Simulation summary

TaUN<sub>2</sub> (P-6m2); DFT (r2SCAN); magnetic moment 0.7 μB per atom
Cr<sub>2</sub>Fe<sub>2</sub>O<sub>5</sub>F<sub>3</sub> (Amm2); r²SCAN+U; magnetic moment 0.4 μB per atom
CrLaLi<sub>3</sub>N<sub>3</sub> (R-3); r²SCAN+rVV10; magnetic moment 0.0 μB per atom
PdNa<sub>2</sub>Te (Cmcm); DFT (r2SCAN); magnetic moment 0.0 μB per atom
IrTcCl6 (P-31m); r²SCAN+rVV10; magnetic moment 0.0 μB per atom
Cu<sub>2</sub>BaSiO<sub>4</sub> (I4/mcm); DFT (r2SCAN); magnetic moment 0.0 μB per atom
Si<sub>5</sub>As<sub>3</sub>H (P2<sub>1</sub>/m); r²SCAN+rVV10; magnetic moment 0.0 μB per atom
Rh<sub>3</sub>Y<sub>7</sub> (P6<sub>3</sub>mc); DFT (PBE); magnetic moment 0.0 μB per atom
AlCu<sub>5</sub>Mn<sub>2</sub> (P4/mmm); DFT (r2SCAN); magnetic moment 1.0 μB per atom
Yb<sub>3</sub>SiO<sub>5</sub> (I4/mcm); DFT (r2SCAN); magnetic moment 0.0 μB per atom
Cu<sub>3</sub>Sb<sub>4</sub>O<sub>6</sub>F<sub>6</sub> (I23); DFT (PBE); magnetic moment 0.2 μB per atom
ZnLaNTe (P6<sub>3</sub>mc); DFT (r2SCAN); magnetic moment 0.0 μB per atom
MoNaO<sub>2</sub> (R-3m); DFT (PBE); magnetic moment 0.0 μB per atom
vanadium(II) oxide (VO) (C2/m); DFT (r2SCAN); magnetic moment 0.0 μB per atom
SrCoB<sub>2</sub>O<sub>6</sub> (R-3); r²SCAN+U; magnetic moment 0.0 μB per atom
Mg<sub>2</sub>LiH<sub>5</sub> (Cmcm); DFT (r2SCAN); magnetic moment 0.0 μB per atom
ScSrF<sub>5</sub> (C2/c); r²SCAN+rVV10; magnetic moment 0.0 μB per atom
rhombohedral Ca2CrO6Ru (R-3); DFT (r2SCAN); magnetic moment 0.0 μB per atom
Be<sub>3</sub>FeMn<sub>2</sub> (P6<sub>3</sub>/mmc); DFT (r2SCAN); magnetic moment 0.0 μB per atom
Pb<sub>6</sub>Te<sub>5</sub>I<sub>2</sub> (C2/m); DFT (PBEsol); magnetic moment 0.0 μB per atom
lithium tetrahydroborate (LiBH<sub>4</sub>) (Pmn2<sub>1</sub>); DFT (r2SCAN); magnetic moment 0.0 μB per atom
L-Mg<sub>2</sub>NF; DFT (PBE); magnetic moment 0.0 μB per atom
tetragonal potassium dioxide; DFT (PBE); magnetic moment 0.3 μB per atom
ThLi<sub>2</sub>Se<sub>3</sub> (C2/m); rev-vdW-DF2; magnetic moment 0.0 μB per atom
Rh<sub>3</sub>VRb<sub>2</sub>As<sub>4</sub> (Cmme); r²SCAN+rVV10 (remark: the magnetic order is undecided); magnetic moment 0.0 μB per atom
ReCoB (P-62m); DFT (r2SCAN); magnetic moment 0.5 μB per atom
K<sub>4</sub>SiSe<sub>4</sub> (P-42<sub>1</sub>c); DFT (r2SCAN); magnetic moment 0.0 μB per atom
TaCo3 (R-3m); DFT (PBE); magnetic moment 0.0 μB per atom
BaLa2ZrO6 (R-3); DFT (r2SCAN); magnetic moment 0.0 μB per atom
PbSrO<sub>2</sub> (Cm); r²SCAN+rVV10; magnetic moment 0.0 μB per atom
vanadium diboride (VB<sub>2</sub>) (P6<sub>3</sub>/mmc); DFT (r2SCAN); magnetic moment 0.0 μB per atom
Ta<sub>2</sub>Hf<sub>2</sub>O<sub>9</sub> (P-1); hybrid DFT (HSE06); magnetic moment 0.0 μB per atom